First-principles data

Task: estimate the HISS result for a potassium substitutional on aluminum in aluminum nitride (AlN) (net magnetization 0 μB (q = 0), 1 μB (q = -1)) (remark: the spin is unsure; may be a broken-symmetry spin state; such barriers missed their lab check, and real ones can be far lower).
Answer: Marcus capture barrier (hole capture at charge -1) 0.37 eV

Task: estimate the r²SCAN ΔSCF on r²SCAN+rVV10 geometries result for a Mo atom (in C12H31MoN4, which has no bond to the surface; bonded to 4 N) of reacted Mo(NtBu)2(NMe2)2 (turned into C12H31MoN4 (with H from the slab, with no bond to the surface)) on Ru(0001), with a full layer of H in fcc hollows (coverage 0.63 per nm²) (remark: not checked against measurements; other products may be lower; a charge-transfer final state, so the main line may lie higher; less sure for a transition metal in a compound).
Answer: core-level Mo 3d5/2 binding-energy shift (relative to Mo bonded to 4 N in gaseous Mo(NtBu)2(NMe2)2, after adding the adsorbate-free surface's work function) 0.21 eV and final-state (screening) part of the Mo 3d5/2 shift (relative to Mo bonded to 4 N in gaseous Mo(NtBu)2(NMe2)2, after adding the adsorbate-free surface's work function) -2.15 eV

Q: What does RPBE on r²SCAN geometries give for interstitial silver (Ag_i) diffusion in hafnium diboride (HfB2) (P6/mmm) (remark: not checked against measurements; a lower path may be missing)?
A: The migration barrier (within the (001) plane) is 3.99 eV, the upper bound on the migration barrier (in all three dimensions) is 4.19 eV and the migration barrier as a true interstitial, never resting on a host atom's site is 0.18 eV.

Task: estimate the optB88-vdW//rev-vdW-DF2 result for CH3O adsorbates on θ-CuAl2(101) with Al/Cu termination (supercell area of 1.41 nm²) (remark: not checked against measurements; the surface itself rearranges).
Answer: mean formation energy per adsorbate (4.3 per nm², against CH4(g), H2O(g) and H2(g)) -0.41 eV, mean formation energy per adsorbate (5.7 per nm², against CH4(g), H2O(g) and H2(g)) -0.33 eV and mean formation energy per adsorbate (8.5 per nm², against CH4(g), H2O(g) and H2(g)) -0.21 eV

Task: estimate the r2SCAN result for an O atom (bonded to 3 Ga; 3.94 Å from the defect) at an O vacancy holding one H (charge -1; as H on metal; the missing O was bonded to 3 Ga; nearest metals Ga at 1.6 Å, Ga at 1.7 Å, Ga at 2.2 Å, Ga at 3.2 Å and Ga at 3.3 Å) in non-crystalline Ga-Zn oxide of metal composition Ga:Zn = 5:1 (remark: not checked against measurements; a learned potential made the glass; metals trap two of the electrons; without the cell's charged background, about 0.2 eV higher per unit of positive charge; with the core hole its sign may differ).
Answer: initial-state O 1s binding-energy shift (relative to its element's mean in the defect-free film) 0.03 eV and initial-state O 1s binding-energy shift (relative to the same atom without the defect) -0.03 eV

Task: estimate the HSE06 ΔSCF on r²SCAN+rVV10 geometries result for a C atom (bonded to 3 H and N; one of 8 alike) of intact adsorbed Hf(NMe2)4 on clean, dimerized Si0.5Ge0.5(100) with p(2x2) dimer buckling (surface coverage 0.82 nm⁻²) (remark: its lab check passed, but had no case like this; one random arrangement of the alloy; a bond of the surface opens).
Answer: core-level C 1s binding energy (from the vacuum level of the adsorbate-free surface, calibrated to one measured line) 290.85 eV

Task: estimate the HSE06 result for an iron substitutional on zirconium in baddeleyite (zirconium oxide) (charge -2, spin 2, about C1 symmetry, nucleus: O with 3 Zr at 2.10 to 2.18 Å, 2.47 Å from the atom with the most spin).
Answer: isotropic ¹⁷O hyperfine coupling a -4.72 MHz, axial ¹⁷O hyperfine coupling b (A∥ = a + 2b) -1.30 MHz, quadrupole coupling eQVzz/h of ¹⁷O 1.35 MHz, field-gradient asymmetry η 0.57, net spin on the atom (in its Voronoi cell) 0.022 electrons and net s spin on the atom (in its PAW sphere) 0.002 electrons

Q: What does LAK on r²SCAN geometries give for a Ga atom (bonded to 5 O; 2.40 Å from the defect) at interstitial H (charge -1; as a hydroxyl; nearest metals Ga at 2.4 Å, Ga at 2.5 Å, In at 2.6 Å, Ga at 2.7 Å and In at 2.9 Å) in amorphous In-Ga-Zn-O (In:Ga:Zn = 2:3:1) (remark: such values missed their lab check; a learned potential made the glass; it may ionize in a larger cell; metals trap two of the electrons, and in HSE06 such forms are almost never as stable as charge +1)?
A: The quadrupole coupling C_Q of ⁷¹Ga is -21.6 MHz.

Task: estimate the r²SCAN+rVV10 result for a Cu2O(111) slab with 9.7 HBr per nm² adsorbed on its originally bare surface (1.24 nm² supercell) (remark: a rebuilt layer, which a real surface needn't reach; from a provisional projection).
Answer: mean H-O ICOHP (added H bonded to 1 O) -8.67 eV and mean H-O bond order ICOBI (added H bonded to 1 O) 0.70

Task: estimate the r²SCAN-D4/SMD//B3LYP-D4 result for the aqueous oxidation of the Ge-Ge bond of GeH(OH)2-GeH3 (a cluster model of germanium) by H2O2 with NH3 (3 further explicit waters, etchant at 1 mol/L, its parts already together, multistep oxidation) (remark: this method missed its lab check; in ωB97M-V/SMD it lies below a neighboring minimum, so is no barrier from that side).
Answer: Gibbs energy of the first transition state relative to the separated reactants (Ge-O forms and H transfer, 25 °C) 29.3 kJ/mol

Q: What does DD-r²SCAN give for a complex of sulfur at a substitutional site and tellurium at a substitutional site in silicon (Si) (net magnetization 0 μB (q = +2), 1 μB (q = +1))?
A: The mass-weighted displacement ΔQ between the charge states (+2/+1) is 0.54 amu^½ Å and the largest displacement of an atom between the charge states (+2/+1) is 0.03 Å.

Task: estimate the rev-vdW-DF2 with HSE06 band edges result for interstitial hydrogen in Zn4SeS3 (P-43m) (ordered compound, μ_i set to the pure elements) (remark: a lower state may be missing; not checked against measurements).
Answer: formation energy with Fermi level in mid gap 1.26 eV and most stable charge with Fermi level in mid gap 1 e

Task: estimate the rev-vdW-DF2 result for an ordered monolayer of the thiol C6HF5S (R-SH → RS* + ½ H2, R = pentafluorophenyl) on clean aluminum (111) surface (grafting density 4.15 molecules/nm², 2 per simulation cell) (remark: this kind of calculation missed its lab check; such changes were mostly too negative; a thicker slab binds a little more weakly).
Answer: change in work function on coating 1.08 eV

Q: What does HSE06 on r²SCAN geometries give for a Zn atom (bonded to 5 O; 3.25 Å from the defect) at an O vacancy with one H 2.3 Å away (charge -1; as H on metal; the missing O was bonded to 1 Ga and 3 Zn; the metals nearest to the vacant site are Zn at 1.3 Å, Ga at 1.5 Å, Zn at 2.0 Å, Zn at 2.4 Å and Zn at 3.5 Å) in non-crystalline Ga-Zn oxide of metal composition Ga:Zn = 1:5 (remark: such values missed their lab check; a learned potential made the glass; metals trap two of the electrons, and in HSE06 such forms are almost never as stable as charge +1)?
A: The quadrupole coupling C_Q of ⁶⁷Zn is -13.6 MHz.

Q: What does r²SCAN + one-dimensional multiphonon theory with HSE06 coupling give for a gold substitutional on indium in c-indium sesquioxide (indium site having 6 oxygen neighbours, mean distance 2.18 Å, excess of spin-up over spin-down worth 0 μB at charge +2 and 1 μB at charge +1) (remark: one charge is never the lowest (negative U); the host also self-traps holes; other routes probably dominate; the repulsion is overstated; such values missed their lab check badly, and real capture can be far faster)?
A: The direct multiphonon capture cross-section at 300 K (hole capture at charge +1) is 7.9e-22 cm².

Task: estimate the HSE06 on r²SCAN geometries result for a Zn atom (bonded to 4 O at 1.92 to 1.99 Å) in non-crystalline In-Zn oxide of metal composition In:Zn = 2:1 (undefected host, quenched structure no. 3) (remark: such values missed their lab check; a learned potential made the glass).
Answer: quadrupole coupling C_Q of ⁶⁷Zn -14.8 MHz